First-principles data

With HSE06 hybrid DFT, we obtain for cadmium diarsenide (space group I4122, No. 98) (+0.8% uniaxial deformation along [001]) a calculated minimum vertical band gap of 1.457 eV, an E_strain of 0.369 meV atom⁻¹ and a longitudinal stress in uniaxial tension (+) or compression (−) of 0.558 GPa. With PBEsol+D3(BJ), we obtain for Mg2 S1 Te2 Zn1 (space group Imm2, No. 44) a calculated minimum vertical band gap of 1.588 eV. With r2SCAN meta-GGA, we obtain for Ca3 Se4 Sn1 (space group Cmmm, No. 65) a calculated minimum vertical band gap of 2.159 eV. With M08-SO, we obtain for CsRbS (space group P42/mmc) a calculated minimum vertical band gap of 3.741 eV. Calculations on Cd2 S4 Se1 Zn3 (space group I-4m2, No. 119) with HSE06 hybrid DFT yield a calculated minimum vertical band gap of 2.285 eV and a direction-averaged hole mass m_h (harmonic mean) of 0.434 m_0. Calculations on Ca2GeSe4 (space group Ama2) (on the lattice of Sr2GeSe4) with DFT (PBEsol) yield a calculated minimum vertical band gap of 1.576 eV. Calculations on Zn2GaNO2 (space group Cmc21) with vdW-DF3-opt2 yield a calculated minimum vertical band gap of 1.100 eV. Calculations on MgAgCl3 (space group R-3) (+1.5% biaxial strain in the (0001) plane) with HSE06 hybrid DFT yield a calculated minimum vertical band gap of 4.664 eV.